With r²SCAN, we obtain for CdTe (F-43m) (in tension along [110], other stresses relaxed) a separation of the cadmium–tellurium neighbours most extended by the load at 0% applied tensile strain of 2.838 Å, a separation of the cadmium–tellurium neighbours most extended by the load at 1% applied tensile strain of 2.843 Å, a separation of the cadmium–tellurium neighbours most extended by the load at 2.5% applied tensile strain of 2.852 Å, a separation of the cadmium–tellurium neighbours most extended by the load at 5% applied tensile strain of 2.869 Å, a separation of the cadmium–tellurium neighbours most extended by the load at 7.5% applied tensile strain of 2.888 Å and a separation of the cadmium–tellurium neighbours most extended by the load at 10% applied tensile strain of 2.910 Å.